Relaxed structures from a DFT study of the reaction HCOOH* → HCOO* + H* on Ir(111) precovered with 7.8 Cl per nm²

They can include metastable forms and reference structures, such as a clean host or a free molecule. Learned potentials proposed many of the starting structures, and made any amorphous part.

A slab (Cl8Ir96), relaxed in rev-vdW-DF2 with the first 64 atoms held:
104
Lattice="10.9144 0 0 -5.4572 9.4522 0 0 0 27.5" pbc="T T F"
Ir 1.364 0.788 6
Ir 4.093 0.788 6
Ir 6.822 0.788 6
Ir 9.55 0.788 6
Ir 0 3.151 6
Ir 2.729 3.151 6
Ir 5.457 3.151 6
Ir 8.186 3.151 6
Ir -1.364 5.514 6
Ir 1.364 5.514 6
Ir 4.093 5.514 6
Ir 6.822 5.514 6
Ir -2.729 7.877 6
Ir 0 7.877 6
Ir 2.729 7.877 6
Ir 5.457 7.877 6
Ir 0 0 8.228
Ir 2.729 0 8.228
Ir 5.457 0 8.228
Ir 8.186 0 8.228
Ir -1.364 2.363 8.228
Ir 1.364 2.363 8.228
Ir 4.093 2.363 8.228
Ir 6.822 2.363 8.228
Ir -2.729 4.726 8.228
Ir 0 4.726 8.228
Ir 2.729 4.726 8.228
Ir 5.457 4.726 8.228
Ir -4.093 7.089 8.228
Ir -1.364 7.089 8.228
Ir 1.364 7.089 8.228
Ir 4.093 7.089 8.228
Ir 0 1.575 10.456
Ir 2.729 1.575 10.456
Ir 5.457 1.575 10.456
Ir 8.186 1.575 10.456
Ir -1.364 3.938 10.456
Ir 1.364 3.938 10.456
Ir 4.093 3.938 10.456
Ir 6.822 3.938 10.456
Ir -2.729 6.301 10.456
Ir 0 6.301 10.456
Ir 2.729 6.301 10.456
Ir 5.457 6.301 10.456
Ir -4.093 8.665 10.456
Ir -1.364 8.665 10.456
Ir 1.364 8.665 10.456
Ir 4.093 8.665 10.456
Ir 1.364 0.788 12.684
Ir 4.093 0.788 12.684
Ir 6.822 0.788 12.684
Ir 9.55 0.788 12.684
Ir 0 3.151 12.684
Ir 2.729 3.151 12.684
Ir 5.457 3.151 12.684
Ir 8.186 3.151 12.684
Ir -1.364 5.514 12.684
Ir 1.364 5.514 12.684
Ir 4.093 5.514 12.684
Ir 6.822 5.514 12.684
Ir -2.729 7.877 12.684
Ir 0 7.877 12.684
Ir 2.729 7.877 12.684
Ir 5.457 7.877 12.684
Ir 1.363 2.334 14.943
Ir -1.362 2.375 14.911
Ir 4.103 2.359 14.881
Ir 0.021 4.712 14.907
Ir 2.731 4.726 14.887
Ir 5.455 4.704 14.946
Ir 8.175 4.71 14.901
Ir -4.079 7.069 14.943
Ir -1.361 7.098 14.905
Ir 1.354 7.078 14.938
Ir 4.1 7.09 14.86
Ir -2.738 9.441 14.892
Ir 0.019 9.445 14.896
Ir 2.733 9.446 14.925
Ir 5.46 9.441 14.923
Ir 6.825 2.347 14.965
Ir 2.708 1.542 17.047
Ir 4.104 8.621 17.044
Ir 0.004 1.581 17.114
Ir 5.487 1.572 17.078
Ir 8.205 1.581 17.109
Ir -1.348 3.926 17.057
Ir 1.383 3.934 17.101
Ir 4.079 3.937 17.092
Ir -2.738 6.301 17.072
Ir 0.027 6.301 17.08
Ir 2.736 6.305 17.055
Ir 5.466 6.283 17.079
Ir -1.354 8.631 17.06
Ir 1.377 8.649 17.147
Ir 6.814 3.923 17.159
Ir -4.083 8.645 17.156
Cl 4.122 0.791 18.955
Cl -1.314 5.529 19.005
Cl 4.14 6.973 19.019
Cl 9.573 1.46 19.138
Cl 2.666 3.859 19.156
Cl 6.665 3.875 19.471
Cl -4.02 8.57 19.476
Cl 1.349 8.561 19.468
